Compound  Symmetry  Functional  Result
Ca3Ta4O12F2  R-3m, no. 166  hybrid DFT (HSE06)  computed min. direct gap 5.37 eV; computed electronic band gap Eg with SOC included 5.01 eV; computed spin-orbit-corrected direct band-gap energy 5.24 eV
lithium technetium oxide (Li2TcO3)  C2/c, no. 15  hybrid DFT (HSE06)  computed min. direct gap 3.14 eV
lithium scandium plutonium oxide (Li2ScPuO6)  R3, no. 146  DFT (r2SCAN)  computed min. direct gap 1.96 eV; computed electronic band gap Eg with SOC included 1.55 eV
barium chromium hydride (BaCr2H6)  Cmmm, no. 65  hybrid DFT (HSE06)  computed min. direct gap 0.72 eV
C9H11NO5  P2_1, no. 4  hybrid DFT (HSE06)  computed min. direct gap 5.94 eV; computed electronic band gap Eg with SOC included 5.91 eV
C12H10O2S2  P21/c  hybrid DFT (HSE06)  computed min. direct gap 3.87 eV; computed electronic band gap Eg with SOC included 3.80 eV
rubidium zinc indium fluoride (RbZn2In2F7)  R32, no. 155  hybrid DFT (HSE06)  computed min. direct gap 2.95 eV; computed electronic band gap Eg with SOC included 2.14 eV
trirutile iron tellurate  -  hybrid DFT (HSE06)  computed min. direct gap 3.34 eV; computed electronic band gap Eg with SOC included 3.31 eV